W4VO12 (Fmm2); r2SCAN+U; formation energy -2.1 eV per atom